DFT results

Nb3B2 (P4/mbm), +2% uniaxial strain along [110] | PET-MAD-S 1.6 (machine-learned potential) | energy difference ΔE with respect to the unstrained lattice 5.103 meV/atom | σ (uniaxial, tension positive) 6.418 GPa
SiGeO4 (I-4), +5.4% shear strain between [100] and [001] | DFT-PBEsol | energy difference ΔE with respect to the unstrained lattice 3.103 meV/atom | shear stress 1.211 GPa
elpasolite Cs2AgBiCl6, (001) in-plane biaxial strain of -1.5% | SevenNet-0 (machine-learned potential) | energy difference ΔE with respect to the unstrained lattice 1.102 meV/atom | average in-plane stress (tensile positive) -0.401 GPa
RhCo7 (Fm-3m), +4.5% biaxial strain in the (001) plane | DFT-PBEsol | energy difference ΔE with respect to the unstrained lattice 30.50 meV/atom | average in-plane stress (tensile positive) 8.625 GPa
Cs1 H2 Rb1 (P4/mmm), (110) in-plane biaxial strain of +2.4% | AM05 | energy difference ΔE with respect to the unstrained lattice 2.284 meV/atom | average in-plane stress (tensile positive) 0.568 GPa
Ca1 Ga3 Li1 (I-4m2), -1.5% strain applied along the [100] axis | PET-OMAD-S (machine-learned potential) | energy difference ΔE with respect to the unstrained lattice 0.894 meV/atom | σ (uniaxial, tension positive) -0.953 GPa
Mg3 O8 V2 Zn1 (R-3m), [0001] axis strained by +2.4%, remaining dimensions unchanged | MACE-MPA-0 (machine-learned potential) | energy difference ΔE with respect to the unstrained lattice 4.883 meV/atom | σ (uniaxial, tension positive) 5.908 GPa
Al3 Co2 (P-3m1), (11-20) in-plane biaxial strain of -2% | MEAM (force field) | energy difference ΔE with respect to the unstrained lattice 10.71 meV/atom | average in-plane stress (tensile positive) -6.609 GPa
Ag2 Al4 Cu1 (R3m), (0001) in-plane biaxial strain of -3% | DFT (LDA) (remark: doubtful) | energy difference ΔE with respect to the unstrained lattice 16.21 meV/atom
Ga2AlB2As5 (Cm), +1% biaxial strain in the (010) plane | DFT-PBEsol | energy difference ΔE with respect to the unstrained lattice 2.400 meV/atom | average in-plane stress (tensile positive) 2.119 GPa
delta′-NbN (P63/mmc), +1.12% shear strain between [0001] and [1-100] | PET-OMAD-S (machine-learned potential) | energy difference ΔE with respect to the unstrained lattice 0.716 meV/atom | shear stress 2.023 GPa
CdGa4P4S (R3m), +0.75% biaxial strain in the (10-10) plane | DFT (r2SCAN) | energy difference ΔE with respect to the unstrained lattice 1.071 meV/atom | average in-plane stress (tensile positive) 1.265 GPa
tetragonal rutile SnO2, (100) in-plane biaxial strain of +1.5% | WC | energy difference ΔE with respect to the unstrained lattice 3.859 meV/atom | average in-plane stress (tensile positive) 3.293 GPa
Al4InP2Sb3 (Imm2), +1.5% uniaxial strain along [001] | MACE-MPA-0 (machine-learned potential) | energy difference ΔE with respect to the unstrained lattice 0.926 meV/atom | σ (uniaxial, tension positive) 0.748 GPa
Al4 Ga4 S1 Se7 (P3m1), (0001) plane strained biaxially by +4.5%, remaining dimensions unchanged | r²SCAN+D3(BJ) | energy difference ΔE with respect to the unstrained lattice 36.62 meV/atom | average in-plane stress (tensile positive) 4.877 GPa
tetragonal HfO2, +1.5% shear deformation between [001] and [110] | DFT-PBEsol | energy difference ΔE with respect to the unstrained lattice 0.164 meV/atom | shear stress 0.552 GPa